First-principles data

HSE06 ΔSCF on r2SCAN+rVV10 geometries gives a C atom (bonded to 3 H and N; one of 6 alike) of intact adsorbed Ga(NMe2)3 on (101) surface of α-cristobalite SiO$_2$ with a single-silanol density of 4.9 nm⁻² (coverage 0.61 per nm²) (remark: its lab check passed, but had no case like this; at best metastable, as a reacted form is lower) a C 1s core-level binding energy (CLBE, from the surface's pre-adsorption vacuum level, aligned to one measured peak) of 291.28 eV.